DFT results

According to r2SCAN, Ag3Y5 (P4/mmm, no. 123) has a ρλ along the worst axis of 162 ×10⁻¹⁶ Ω m².
At the r2SCAN level, Hf5GaS8 (C2/m, no. 12) shows a C_abs/V of a small sphere in water (400–700 nm) of 16 μm²/μm³ and a C_abs/V of a small sphere in water (700–1350 nm) of 12 μm²/μm³.